When a N vacancy adjacent to a Zn substitutional on Ga (V_N–Zn_Ga) in gallium nitride (GaN) (charge 0, atom: Zn with 3 N at 1.97 Å, part of the defect) is calculated with PBEsol ΔSCF on r2SCAN geometries (remark: such values missed their lab check, which had only other elements), the ΔEB(Zn 2p) relative to Zn_Ga (q = -1) is 1.04 eV. We ran HSE06 ΔSCF on r2SCAN geometries on a Zn atom (neighbours O at 1.89, 1.92, 1.98 and 2.01 Å; nearest metal Ga at 2.86 Å) in amorphous Ga-Zn oxide (Ga:Zn = 5:1) (defect-free, quenched sample 5) (remark: not checked against measurements; a learned potential made the glass) and found that its zinc 2p core-level binding energy minus its mean value in the film without defects is 0.04 eV. When a Zn atom (neighbours O at 1.95, 1.96 and 2.10 Å; H at 1.64 Å; nearest metal Ga at 2.91 Å; 1.64 Å from the defect) at an O vacancy holding one H (charge +1; as H on metal; the missing O was bonded to 2 Ga and 1 Zn; nearest metals Ga at 1.6 Å, Zn at 1.9 Å, Ga at 2.1 Å, Zn at 3.4 Å and Zn at 3.7 Å) in amorphous oxide of Ga and Zn in the atomic ratio 2:1 is calculated with r2SCAN ΔSCF (remark: not checked against measurements; a learned potential made the glass; without the cell's charged background, about 0.2 eV higher per unit of positive charge), the zinc 2p core-level binding energy minus its mean value in the film without defects is -0.03 eV. We ran LAK ΔSCF on r2SCAN geometries on a Zn atom (with a share of the trapped electrons; neighbours O at 1.90, 1.96 and 2.08 Å; nearest metal Zn at 2.62 Å; 3.04 Å from the defect) at interstitial H (charge -1; as a hydroxyl; nearest metals Ga at 2.3 Å, In at 2.8 Å, In at 2.8 Å, In at 2.9 Å and Ga at 2.9 Å) in amorphous mixed oxide of indium, gallium and zinc in the atomic proportions 2:3:1 (remark: not checked against measurements; a learned potential made the glass; metals trap two of the electrons, and in HSE06 such forms are almost never as stable as charge +1; includes a lasting rearrangement of the glass; without the cell's charged background, about 0.2 eV higher per unit of positive charge) and found that its zinc 2p core-level binding energy minus its mean value in the film without defects is 0.14 eV. We ran HSE06 ΔSCF on r2SCAN geometries on a Zn atom (neighbours O at 1.96, 2.00 and 2.03 Å; H at 1.57 Å; nearest metal Zn at 2.72 Å; 1.57 Å from the defect) at an O vacancy with one H 2.3 Å away (charge +1; as H on metal; the missing O was bonded to 1 In, 1 Ga and 2 Zn; the metals nearest to the vacant site are Ga at 2.0 Å, Zn at 2.2 Å, Zn at 2.4 Å, In at 3.0 Å and Ga at 3.1 Å) in InGaZnO4 in the amorphous state (remark: not checked against measurements; a learned potential made the glass; without the cell's charged background, about 0.2 eV higher per unit of positive charge) and found that its zinc 2p core-level binding energy minus its mean value in the film without defects is 0.09 eV. When a Zn atom (neighbours O at 1.89, 1.94, 1.97 and 2.09 Å; nearest metal Zn at 2.90 Å; 3.49 Å from the defect) at an O vacancy (charge +2; the missing O was bonded to 1 Ga and 3 Zn; nearest metals Ga at 2.1 Å, Zn at 2.7 Å, Zn at 2.8 Å, Zn at 2.9 Å and Ga at 3.2 Å) in amorphous Ga-Zn oxide (Ga:Zn = 1:1) is calculated with HSE06 ΔSCF on r2SCAN geometries (remark: not checked against measurements; a learned potential made the glass; includes a lasting rearrangement of the glass; without the cell's charged background, about 0.2 eV higher per unit of positive charge), the zinc 2p core-level binding energy minus its mean value in the film without defects is -0.28 eV. We ran HSE06 ΔSCF on r2SCAN geometries on the nearest metal to an H on metal at an O vacancy holding two H (charge 0) in amorphous oxide of Ga and Zn in the atomic ratio 1:5 (remark: not checked against measurements; a learned potential made the glass; most sites include a lasting rearrangement of the glass) and found that its maximum ΔEB(Zn 2p) over 10 Zn-occupied sites, referenced to the mean for Zn in the defect-free film is 0.70 eV and its 1σ of the Zn 2p CLS (N = 10 sites with Zn as that atom) is 0.34 eV. When the nearest metal to an H on metal at an O vacancy holding one H (charge +1) in amorphous mixed oxide of indium, gallium and zinc in the atomic proportions 5:1:3 is calculated with LAK ΔSCF on r2SCAN geometries (remark: not checked against measurements; a learned potential made the glass; without the cell's charged background, about 0.2 eV higher per unit of positive charge; some sites include a lasting rearrangement of the glass), the mean Zn 2p core-level binding-energy shift over 6 Zn sites (relative to the Zn mean in the defect-free film) is 0.55 eV, the lowest Zn 2p binding energy shift among 6 Zn sites with respect to the Zn average in the defect-free film is 0.36 eV and the maximum ΔEB(Zn 2p) over 6 Zn-occupied sites, referenced to the mean for Zn in the defect-free film is 0.88 eV. We ran r2SCAN ΔSCF on a metal with a share of the trapped electrons at an O vacancy (charge 0) in amorphous mixed oxide of indium, gallium and zinc in the atomic proportions 5:1:6 (remark: not checked against measurements; a learned potential made the glass; some sites may ionize in a larger cell; some sites include a lasting rearrangement of the glass) and found that its lowest Zn 2p binding energy shift among 9 Zn sites with respect to the Zn average in the defect-free film is -0.26 eV, its maximum ΔEB(Zn 2p) over 9 Zn-occupied sites, referenced to the mean for Zn in the defect-free film is 0.53 eV and its 1σ of the Zn 2p CLS (N = 9 sites with Zn as that atom) is 0.27 eV. We ran LAK ΔSCF on r2SCAN geometries on a Zn atom (neighbours O at 1.86, 1.89 and 1.93 Å; nearest metal Ga at 2.98 Å; 3.65 Å from the defect) at interstitial H (charge +1; as a hydroxyl; nearest metals Zn at 2.2 Å, Zn at 2.4 Å, Ga at 2.4 Å, In at 2.7 Å and Zn at 2.8 Å) in amorphous In-Ga-Zn oxide (In:Ga:Zn = 1:3:6) (remark: not checked against measurements; a learned potential made the glass; without the cell's charged background, about 0.2 eV higher per unit of positive charge) and found that its zinc 2p core-level binding energy minus its mean value in the film without defects is 0.63 eV. We ran LAK ΔSCF on r2SCAN geometries on a Zn atom (with a share of the trapped electrons; neighbours O at 1.98 and 1.99 Å; nearest metal In at 2.55 Å; 5.41 Å from the defect) at interstitial H (charge -1; as a hydroxyl; nearest metals Ga at 2.5 Å, In at 2.7 Å, Ga at 2.7 Å, In at 2.9 Å and Ga at 3.1 Å) in amorphous mixed oxide of indium, gallium and zinc in the atomic proportions 3:1:1 (remark: not checked against measurements; a learned potential made the glass; it may ionize in a larger cell; metals trap two of the electrons, and in HSE06 such forms are almost never as stable as charge +1; includes a lasting rearrangement of the glass; without the cell's charged background, about 0.2 eV higher per unit of positive charge) and found that its zinc 2p core-level binding energy minus its mean value in the film without defects is 0.24 eV. When a Zn atom (bonded to 3 O at 1.82 to 1.93 Å; 3.4 Å from the defect's centre; 1.6 Å into the amorphous In3GaZn2O8 from the interface) at an O vacancy with 2 Al in place of 2 Hf beside it (charge 0; 1.1 Å into the amorphous HfO2 from the interface) in a stack of amorphous HfO2 on amorphous In3GaZn2O8 is calculated with PBEsol ΔSCF on HSE06 geometries (remark: atoms' shifts narrowly missed their lab check; one small model of the interface; includes a wider rearrangement of the stack; atoms move off their sites), the Zn 2p core-level shift relative to the same atom in the defect-free structure is 0.90 eV, the Zn 2p ΔBE, initial-state part (with defect minus without, same atom) is 0.94 eV and the final-state contribution to the Zn 2p core-level shift relative to the same atom without the defect is -0.04 eV. When a Zn atom (neighbours O at 2.01, 2.03 and 2.07 Å; H at 1.73 Å; nearest metal Zn at 3.06 Å; 1.73 Å from the defect) at an O vacancy holding one H (charge -1; as H on metal; the missing O was bonded to 1 In and 2 Zn; nearest metals Zn at 1.7 Å, In at 1.9 Å, Zn at 2.0 Å, Zn at 3.1 Å and Zn at 3.4 Å) in amorphous oxide of In and Zn in the atomic ratio 1:1 is calculated with HSE06 ΔSCF on r2SCAN geometries (remark: not checked against measurements; a learned potential made the glass; it may ionize in a larger cell; metals trap two of the electrons, and in HSE06 such forms are almost never as stable as charge +1; without the cell's charged background, about 0.2 eV higher per unit of positive charge), the zinc 2p core-level binding energy minus its mean value in the film without defects is 0.23 eV. We ran HSE06 ΔSCF on r2SCAN geometries on a Zn atom (neighbours O at 1.98, 1.99 and 2.00 Å; H at 1.61 Å; nearest metal Zn at 2.71 Å; 1.61 Å from the defect) at interstitial H (charge -1; as H on metal; nearest metals Zn at 1.6 Å, In at 1.9 Å, In at 3.1 Å, In at 3.3 Å and Zn at 3.5 Å) in amorphous mixed oxide of indium, gallium and zinc in the atomic proportions 2:1:3 (remark: not checked against measurements; a learned potential made the glass; usually not the lowest form at this charge; without the cell's charged background, about 0.2 eV higher per unit of positive charge) and found that its zinc 2p core-level binding energy minus its mean value in the film without defects is 0.15 eV. We ran LAK ΔSCF on r2SCAN geometries on a Zn atom (neighbours O at 1.92, 1.94 and 2.01 Å; H at 1.70 Å; nearest metal Zn at 2.70 Å; 1.7 Å from the defect) at an O vacancy holding one H (charge +1; as H on metal; the missing O was bonded to 2 In and 2 Zn; nearest metals Zn at 1.9 Å, Zn at 2.2 Å, In at 2.4 Å, In at 2.4 Å and Zn at 3.1 Å) in amorphous In-Zn oxide (In:Zn = 1:3) (remark: not checked against measurements; a learned potential made the glass; without the cell's charged background, about 0.2 eV higher per unit of positive charge) and found that its zinc 2p core-level binding energy minus its mean value in the film without defects is 0.53 eV. When the nearest metal to an H on metal at an O vacancy holding two H (charge 0) in amorphous In-Ga-Zn oxide (In:Ga:Zn = 1:1:4) is calculated with HSE06 ΔSCF on r2SCAN geometries (remark: not checked against measurements; a learned potential made the glass; some sites include a lasting rearrangement of the glass), the maximum ΔEB(Zn 2p) over 7 Zn-occupied sites, referenced to the mean for Zn in the defect-free film is 0.48 eV and the 1σ of the Zn 2p CLS (N = 7 sites with Zn as that atom) is 0.25 eV.